Simulation summary

[DFT (r2SCAN)] AlIn5P2As4 (space group #99): density of electronic states g(E) within roughly 0.4 eV on either side of the Fermi level = 0.414 states/eV per atom
[DFT (LDA)] Nb2Se (space group #129), -1% biaxial strain in the (001) plane: density of electronic states g(E) within roughly 0.2 eV on either side of the Fermi level = 0.711 states/eV per atom
[DFT-PBEsol] PdBa2O2F2 (space group #139): density of electronic states g(E) within roughly 0.2 eV on either side of the Fermi level = 0.530 states/eV per atom
[HSE06+D3(BJ)] lutetium(III) sulfide (space group #62), on the lattice of Sb2S3 (remark: doubtful): optical extinction coefficient at a wavelength of 589 nm = 0.000
[DFT (r2SCAN)] CuMnO2 (space group P-1), -1% biaxial strain in the (001) plane: longest Mn bond length in the first coordination shell = 1.932 Å, out-of-plane strain normal to (001) = 0.524 %
[DFT-PBEsol] Rh2Cd2RbKCl12 (space group #5) (remark: doubtful): me* = 5.05 m₀
[hybrid DFT (HSE06)] TiMoTaC3 (space group P3m1), -3% uniaxial strain along [0001]: calculated bandgap energy = 0.00 eV
[PET-OMat-S (machine-learned potential)] Sc2IrCo (space group P4/mmm), P4/mmm order with 67% unlike pairs: atomic volume = 16.2 Å³/atom
[DFT-PBEsol] AlInPAs (space group #156): c33 = 140.0 GPa, c44 = 27.47 GPa, Poisson's ratio (Hill) = 0.289, Vickers hardness (empirical model) = 5.074 GPa, polycrystalline longitudinal sound velocity = 5.147 km/s, shear sound speed (polycrystalline) = 2.804 km/s
[WC] Cu3Pt2Co (space group #47): net magnetization = 0.40 μB/atom
[DFT-PBEsol] Nb3TiCN3 (space group #160), -3% biaxial strain in the (10-10) plane: atomic volume = 10.0 Å³/atom
[DFT (r2SCAN)] Al4RuCoRh2 (space group #166): density of electronic states g(E) within roughly 0.2 eV on either side of the Fermi level = 0.173 states/eV per atom
[DFT (LDA)] C8H4P2 (space group #14): hole effective mass (harmonic mean over directions) = 1.672 m₀
[DFT (r2SCAN)] Co4SrBaO8 (space group #162) (remark: not the ground state; doubtful: the gap is so narrow that the bands may be crossed or inverted): calculated bandgap energy = 0.09 eV
[r²SCAN+D3(BJ)-ATM] Pd2SrSi2 (space group #129), +1.12% shear strain between [001] and [110]: density of electronic states g(E) within roughly 0.2 eV on either side of the Fermi level = 0.426 states/eV per atom, energy difference ΔE with respect to the unstrained lattice = 0.424 meV atom⁻¹, shearing stress = 0.668 GPa
[DFT-PBEsol] γ-Ta2Ba4O9 (space group #176), +2.4% uniaxial strain along [1-100], other dimensions held: energy difference ΔE with respect to the unstrained lattice = 4.265 meV atom⁻¹, σ (uniaxial, tension positive) = 3.219 GPa
[r²SCAN+rVV10] Hf4Ni4BiSb3 (space group Amm2): density of electronic states g(E) within roughly 0.4 eV on either side of the Fermi level = 0.558 states/eV per atom, E − E(Fmm2 ordering) = 2.777 meV atom⁻¹
[DFT (r2SCAN)] PtCo2Ti3Si3 (space group #8), +3% uniaxial strain along [001]: density of electronic states g(E) within roughly 0.2 eV on either side of the Fermi level = 0.674 states/eV per atom, energy difference ΔE with respect to the unstrained lattice = 6.617 meV atom⁻¹, σ (uniaxial, tension positive) = 4.924 GPa
[DFT-PBEsol] K2LiF6 (space group #189): atomic volume = 13.9 Å³/atom
[PET-OMat-S (machine-learned potential)] Bi2NiTi6 (space group #189): lowest optical-branch frequency at the BZ center (negative for an imaginary mode) = 72.17 cm-1
[r²SCAN+SOC] hcp copper (space group #194): calculated bandgap energy = 0.00 eV; vs measured: Cu (phase not stated): band gap = 0 eV (a metal, no gap)
[DFT-PBEsol] In4AsSb3 (space group #38): atomic volume = 33.0 Å³/atom
[CHGNet 0.3.0 (machine-learned potential)] Ta4BaC6 (space group #123): atomic volume = 15.2 Å³/atom
[DFT (LDA)] CdSbS2Cl (space group #12) (remark: doubtful: it includes the strain energy of another functional's geometry): formation energy from the elements = -0.68 eV/atom